Calculated properties

crystal & space group & system & method & EA [eV] \\
\hline
Si₂P₂O (010) surface & Cmc2₁ & 9.5 Å film & PBE0@PBE & 3.50 \\